Calculated properties

According to r2SCAN, a Zn atom (bonded to 4 O at 1.87 to 2.09 Å) in amorphous phase of In-Ga-Zn-O with 4:1:1 cation stoichiometry (quenched, defect-free, sample ID 4) (remark: such values missed their lab check; a learned potential made the glass) has a ⁶⁷Zn quadrupolar coupling constant C_Q of 33.3 MHz and a quadrupolar asymmetry parameter ηQ of 0.69. At the r2SCAN level, a Zn atom (bonded to 4 O; 3.38 Å from the defect) at interstitial H (charge +1; as a hydroxyl; nearest metals Ga at 2.3 Å, Zn at 2.4 Å, Ga at 3.3 Å, Zn at 3.3 Å and Zn at 3.4 Å) in amorphous phase of In-Ga-Zn-O with 1:3:2 cation stoichiometry (remark: such values missed their lab check; a learned potential made the glass) shows a ⁶⁷Zn quadrupolar coupling constant C_Q of -7.7 MHz and a quadrupolar asymmetry parameter ηQ of 0.46. At the LAK on r²SCAN geometries level, a Zn atom (bonded to 5 O; to 4 O without the defect; 3.71 Å from the defect) at an O vacancy (charge 0; the missing O was bonded to 2 In and 1 Zn; nearest metals In at 1.7 Å, Zn at 1.8 Å, In at 1.9 Å, In at 3.3 Å and Zn at 3.3 Å) in amorphous phase of In-Ga-Zn-O with 3:1:1 cation stoichiometry (remark: such values missed their lab check; a learned potential made the glass; it may ionize in a larger cell; includes a lasting rearrangement of the glass) shows a ⁶⁷Zn quadrupolar coupling constant C_Q of -16.1 MHz. According to LAK on r²SCAN geometries, a Zn atom (with a share of the trapped electrons; neighbours O at 1.92, 1.95 and 1.99 Å; nearest metal In at 2.68 Å; 1.59 Å from the defect) at an O vacancy (charge 0; the missing O was bonded to 1 In and 3 Zn; nearest metals Zn at 1.6 Å, In at 1.6 Å, Zn at 2.3 Å, Zn at 3.0 Å and Zn at 3.1 Å) in low-density amorphous structure of InGaZnO4 at 4.75 grams per cubic centimetre (remark: such values missed their lab check; a learned potential made the glass; includes a lasting rearrangement of the glass) has a ⁶⁷Zn quadrupolar coupling constant C_Q of -13.1 MHz and a quadrupolar asymmetry parameter ηQ of 0.77. At the HSE06 on r²SCAN geometries level, a Zn atom (bonded to 4 O at 1.91 to 2.07 Å) in amorphous phase of In-Ga-Zn-O with 2:3:1 cation stoichiometry (quenched, defect-free, sample ID 1) (remark: such values missed their lab check; a learned potential made the glass) shows a ⁶⁷Zn quadrupolar coupling constant C_Q of -27.7 MHz. According to r2SCAN, a Zn atom (bonded to 4 O; 2.60 Å from the defect) at an O vacancy holding two H (charge +2; as one H on metal and a hydroxyl; the missing O was bonded to 3 Ga; nearest metals Ga at 1.8 Å, Ga at 1.9 Å, Ga at 2.2 Å, Ga at 3.4 Å and Ga at 3.7 Å) in amorphous Ga-Zn oxide (Ga:Zn = 5:1) (remark: such values missed their lab check; a learned potential made the glass) has a ⁶⁷Zn quadrupolar coupling constant C_Q of -25.1 MHz and a quadrupolar asymmetry parameter ηQ of 0.58. According to r2SCAN, a Zn atom (bonded to 5 O; 3.24 Å from the defect) at an O vacancy (charge +2; the missing O was bonded to 2 In and 2 Zn; nearest metals In at 2.1 Å, Zn at 2.6 Å, Zn at 2.6 Å, In at 2.7 Å and Zn at 3.2 Å) in amorphous In-Zn oxide (In:Zn = 1:3) (remark: such values missed their lab check; a learned potential made the glass; includes a lasting rearrangement of the glass) has a ⁶⁷Zn quadrupolar coupling constant C_Q of 23.5 MHz and a quadrupolar asymmetry parameter ηQ of 0.23. At the LAK on r²SCAN geometries level, a Zn atom (bonded to 4 O; 2.83 Å from the defect) at interstitial H (charge -1; as H on metal; nearest metals Zn at 1.6 Å, In at 2.0 Å, Zn at 2.8 Å, Zn at 3.5 Å and Zn at 3.6 Å) in amorphous phase of In-Ga-Zn-O with 2:1:2 cation stoichiometry (remark: such values missed their lab check; a learned potential made the glass; usually not the lowest form at this charge) shows a ⁶⁷Zn quadrupolar coupling constant C_Q of 38.4 MHz. According to r2SCAN, a Zn atom (neighbours O at 1.93, 2.02 and 2.03 Å; H at 1.63 Å; nearest metal Zn at 2.88 Å; 1.63 Å from the defect) at interstitial H (charge -1; as H on metal; nearest metals Zn at 1.6 Å, In at 2.1 Å, In at 3.1 Å, In at 3.6 Å and Zn at 3.6 Å) in amorphous ternary oxide containing indium and zinc in a mole ratio of 2 to 1 (remark: such values missed their lab check; a learned potential made the glass; usually not the lowest form at this charge) has a ⁶⁷Zn quadrupolar coupling constant C_Q of 19.8 MHz and a quadrupolar asymmetry parameter ηQ of 0.55. According to HSE06 on r²SCAN geometries, a Zn atom (bonded to 3 O and 1 H; to 4 O without the defect; 1.71 Å from the defect) at interstitial H (charge -1; as H on metal; nearest metals Zn at 1.6 Å, Zn at 1.7 Å, Zn at 2.4 Å, Zn at 2.6 Å and Zn at 3.1 Å) in amorphous ternary oxide containing indium and zinc in a mole ratio of 1 to 5 (remark: such values missed their lab check; a learned potential made the glass; usually not the lowest form at this charge) has a ⁶⁷Zn quadrupolar coupling constant C_Q of 35.1 MHz. At the r2SCAN level, a Zn atom (bonded to 4 O; 3.39 Å from the defect) at interstitial H (charge -1; as H on metal; nearest metals Zn at 1.7 Å, In at 2.0 Å, Zn at 2.5 Å, Ga at 3.1 Å and Zn at 3.1 Å) in amorphous phase of In-Ga-Zn-O with 1:1:2 cation stoichiometry (remark: such values missed their lab check; a learned potential made the glass; usually not the lowest form at this charge) shows a ⁶⁷Zn quadrupolar coupling constant C_Q of 29.7 MHz and a quadrupolar asymmetry parameter ηQ of 0.33. At the r2SCAN level, a Zn atom (bonded to 4 O at 1.93 to 2.35 Å) in amorphous In-Ga-Zn oxide (In:Ga:Zn = 1:2:1) (defect-free, quenched sample 1) (remark: such values missed their lab check; a learned potential made the glass) shows a ⁶⁷Zn quadrupolar coupling constant C_Q of 38.1 MHz and a quadrupolar asymmetry parameter ηQ of 0.33.